DFT results

crystal, symmetry, method, result
WHf3Se5Te3, P3m1, rVV10, bulk modulus 35 GPa
yttrium aluminum indium nitride (YAlIn2N4), P-42m, PBEsol, E_form -0.7 eV atom⁻¹